First-principles data

With ωB97M-V/SMD//B3LYP-D4 with no outer waters, we obtain for [Ag(C2H3O2)(H2O)2] in aqueous solution (distorted T-shaped, singlet, ligand bound by 1 carboxyl O; ligand, in any protonation state: acetate) an Ag–O(carboxyl) Wiberg bond index of 0.22, a lowest Ag–O(H2O) WBI of 0.06 and a WBI_max(Ag–OH₂) of 0.15.

With HSE06 on r2SCAN geometries, we obtain for an In atom (neighbours O at 2.13, 2.15, 2.17, 2.18, 2.22 and 2.45 Å; nearest metal In at 3.22 Å; 4.48 Å from the defect) at an O vacancy (charge +1; the missing O was bonded to 2 In and 1 Zn; nearest metals In at 2.0 Å, In at 2.0 Å, Zn at 2.2 Å, Zn at 3.1 Å and Ga at 3.1 Å) in low-density amorphous InGaZnO4 (5.24 g/cm³) (remark: a learned potential made the glass; this form is never the stable one in HSE06) a s contribution to the local spin moment in the PAW sphere of 0.003 electrons, a p contribution to the atom's net spin in its projector augmented-wave (PAW) sphere of 0.001 electrons and a d-orbital spin population in the atom's PAW sphere of 0.000 electrons.

Calculations on La1 Si2 (I41/amd) (0.2 at.% La-rich) with PBEsol + dilute-defect thermodynamics (remark: the same calculation in r2SCAN missed its lab check on diffusion in compounds; a lower path may exist) yield a Q_eff for basal-plane diffusion via La vacancies at 300 °C, E_f + Em of 6.39 eV, an in-plane (⟂ c) effective diffusion activation energy at 300 °C, divacancy mechanism, including formation and migration terms of 4.90 eV, a Q_eff (E_f + Em) for diffusion via La interstitials, ⊥ c, 300 °C of 5.81 eV and a Q_eff (E_f + Em) for diffusion via Si interstitials, ⊥ c, 300 °C of 3.94 eV.

Calculations on an N atom (bonded to 3 Si at 1.70 to 1.79 Å; 3.4 Å from the defect's centre; 3.7 Å into the amorphous Si3N4 from the interface) at a Si dangling bond (backed by two N and one O) (charge 0; spin moment 1 μB; 0.7 Å into the amorphous Si3N4 from the interface) in a stack of SiO2 on Si3N4 with PBEsol ΔSCF on HSE06 geometries (remark: atoms' shifts narrowly missed their lab check; one small model of the interface) yield an initial-state N 1s binding energy shift relative to the same atom in the defect-free structure of 0.01 eV and a final-state term of ΔEB(N 1s) relative to the same atom in the defect-free model of -0.01 eV.

With r2SCAN+rVV10, we obtain for wurtzite-type AlN with calcium substituted on 16.7% and zirconium on 16.7% of the cation sites ((0001) film, biaxial strain ε = +3%, one quasi-random cation arrangement in an Al32Ca8Zr8N48 cell) an ECN(N) of 3.5 and an average length of bonds to N of 1.972 Å.

Calculations on an ordered alloy formed by replacing 1 out of every 8 Al atoms with C in Al1 N1 (P63mc) (wurtzite-type, modeled with an uncharged Al7CN8 cell in space group P3m1) with RPBE yield an average cell edge a reduced to the host unit cell of 3.103 Å and an average lattice constant ⟨c⟩ in terms of the host cell of 4.832 Å.

Calculations on a perovskite SrTiO3 supercell of 8 formula units with 2 Ti replaced by Nb and 1 Sr removed (stress-free P2 cell, most stable ordering found, pseudocubic frame with a ≤ b ≤ c, single-domain state at 0 K, strain held fixed) with GGA-PBEsol (remark: the same calculation in r2SCAN+rVV10 missed its lab check; the cell is polar, so this may be a frozen ferroelectric's response; omits the quantum motion that keeps real SrTiO3 non-polar) yield a large-signal εr (E ∥ b, ±1 MV/cm) of 220, an induced dielectric polarization P_ind (E ∥ b, 1 MV/cm) of 19.38 μC cm⁻² and an ESD at 1 MV/cm along b of 7.01 J/cm³.

Calculations on a substitutional antimony atom complexed with interstitial carbon (Sb_Si–C_i) in Si (q = +2, S = 1/2, approximate Cs symmetry) with DD-PBE0 on HSE06 geometries yield a total carbon spin population of 0.40 electrons, a total antimony spin population of 0.00 electrons and a total silicon spin population of 0.60 electrons.